DFT results

SevenNet-l3i5 (machine-learned potential) gives the (11-20) facet of ordered Cs$_{0.5}$Rb$_{0.5}$LaO$_2$ [No. 187] (film thickness 5.6 Å) a γ$_{surf}$ of 0.6 J m-2.
PBEsol gives the (110) facet of GaTi$_3$C [No. 12] (film thickness 8.9 Å) a γ$_{surf}$ of 2.6 J m-2.
SevenNet-0 (machine-learned potential) gives the (010) facet of ordered PbS$_{0.4}$Se$_{0.2}$Te$_{0.4}$ [No. 44] (film thickness 9.3 Å) a γ$_{surf}$ of 0.1 J m-2.
LDA gives the (100) facet of KCO$_2$H [No. 63] (film thickness 8.8 Å) a γ$_{surf}$ of 0.5 J m-2.
HSE03 predicts that the (001) facet of NbTaGe [No. 62] (film thickness 12.7 Å) (remark: doubtful: it includes the strain energy of another functional's geometry) has a γ$_{surf}$ of 2.4 J m-2.
PBEsol predicts that the (100) facet of PtIrTiMg [No. 119] (film thickness 4.1 Å) has a γ$_{surf}$ of 1.9 J m-2.
r²SCAN gives the (110) surface of Y8Zn2In [C2/m] (9.6 Å film) a γ$_{surf}$ of 1.1 J m-2.
r²SCAN+D3(BJ)-ATM predicts that the (11-20) surface of Ag2Cu4Al [R3m] (6.8 Å film) (remark: doubtful: it includes the strain energy of another functional's geometry) has a γ$_{surf}$ of 1.4 J m-2.
PBEsol+D3 gives the (100) surface of Cu2InGaSe2Te2 [C2] (11.8 Å film) (remark: doubtful: it includes the strain energy of another functional's geometry) a γ$_{surf}$ of 0.8 J m-2.
PBEsol predicts that the (110) facet of BiAgMg [No. 216] (film thickness 21.1 Å) has a γ$_{surf}$ of 0.6 J m-2.
rev-vdW-DF2 predicts that the (100) facet of CuCsF$_3$ [No. 140] (film thickness 6.5 Å) (remark: doubtful: it includes the strain energy of another functional's geometry) has a γ$_{surf}$ of 0.4 J m-2.
PBEsol gives the (100) facet of Ga$_2$ZnCuLa [No. 119] (film thickness 8.5 Å) a γ$_{surf}$ of 1.4 J m-2.
SevenNet-l3i5 (machine-learned potential) predicts that the (110) facet of Ca$_2$Ge$_3$O$_8$ [No. 12] (film thickness 5.1 Å) has a γ$_{surf}$ of 0.7 J m-2.
HSE12 predicts that the (100) facet of CsGeTaS$_5$ [No. 2] (film thickness 13.2 Å) (remark: doubtful: it includes the strain energy of another functional's geometry) has a γ$_{surf}$ of 0.2 J m-2.
PBEsol gives the (100) surface of Ga2Sn2Bi [I4/mmm] (7.7 Å film) a γ$_{surf}$ of 0.5 J m-2.
In experiments on ZnTe (F-43m), the surface energy is 0.56 J/m² ((110) face, fracture energy, fracture experiments). PBEsol predicts that the (100) facet of zinc telluride (ZnTe) [No. 136] (film thickness 14.8 Å) has a γ$_{surf}$ of 0.2 J m-2.